GaN, F-As pair (F_N–As_N), charge +1, spin 1/2, about C1 symmetry, nucleus: Ga with 2 N at 1.92 Å and 1 As at 2.28 Å, with the most spin by DD-PBE0 on HSE06 geometries (remark: this charge is never the stable one) => ⁶⁹Ga quadrupole coupling constant 36.5 MHz, spin density integrated over the atom's Voronoi cell 0.316 electrons
beta-Ga2O3 in C2/m, Hg replacing Ga, charge 0, spin 1/2, on the Ga site with 6 O at a mean 2.00 Å, about C1 symmetry, nucleus: Ga with 4 O at 1.83 to 1.85 Å, 3.32 Å from the atom with the most spin by PBEsol on HSE06 geometries => ⁶⁹Ga quadrupole coupling constant 14.0 MHz, spin density integrated over the atom's Voronoi cell 0.001 electrons
monoclinic ZnGaInO4 in P2/m, vanadium replacing Ga, Ga and Zn ordered in rows, charge 0, spin 1, about Cs symmetry, nucleus: Ga with 5 O at 1.87 to 2.17 Å, 3.32 Å from the atom with the most spin, mean of 2 alike by r2SCAN on HSE06 geometries => ⁶⁹Ga quadrupole coupling constant 9.50 MHz, spin density integrated over the atom's Voronoi cell 0.002 electrons
wurtzite AlN in P63mc, B on Al's site next to Ga on Al's site, charge +1, spin 1/2, about C1 symmetry, nucleus: Ga with 4 N at 1.93 to 2.04 Å, part of the defect, 3.74 Å from the atom with the most spin by HSE => ⁶⁹Ga quadrupole coupling constant 16.4 MHz, EFG asymmetry parameter η 0.50, spin density integrated over the atom's Voronoi cell 0.000 electrons
rutile TiO2, Ga-Al pair (Ga_Ti–Al_Ti), charge -1, spin 1/2, about C1 symmetry, nucleus: Ga with 6 O at 1.94 to 2.06 Å, part of the defect, 2.06 Å from the atom with the most spin by PBEsol on HSE06 geometries (remark: this charge is never the stable one) => ⁶⁹Ga quadrupole coupling constant -8.78 MHz, spin density integrated over the atom's Voronoi cell -0.005 electrons
monoclinic ZrO2, Ge-Ga pair (Ge_Zr–Ga_Zr), charge 0, spin 1/2, about C1 symmetry, nucleus: Ga with 4 O at 1.89 to 1.94 Å, part of the defect, 2.46 Å from the atom with the most spin by r2SCAN on HSE06 geometries (remark: a lower, rearranged state exists) => ⁶⁹Ga quadrupole coupling constant 32.0 MHz, spin density integrated over the atom's Voronoi cell -0.009 electrons
α-Al2O3 in R-3c, Ga-C pair (Ga_Al–C_Al), charge 0, spin 1/2, about C1 symmetry, nucleus: Ga with 6 O at 1.79 to 2.23 Å, part of the defect, 3.18 Å from the atom with the most spin by HSE (remark: this charge is never the stable one; the sign means little, as η is near 1) => ⁶⁹Ga quadrupole coupling constant -29.5 MHz, EFG asymmetry parameter η 0.91
4H-SiC, F-Ga pair (F_i–Ga_Si), 4H polytype, charge -1, spin 1/2, on the hexagonal site of Si, about C1 symmetry, nucleus: Ga with 3 C at 1.93 to 2.00 Å and 1 F at 1.95 Å, part of the defect, 2.51 Å from the atom with the most spin by DD-PBE0 on HSE06 geometries (remark: this charge is never the stable one) => ⁶⁹Ga quadrupole coupling constant 85.4 MHz, spin density integrated over the atom's Voronoi cell 0.045 electrons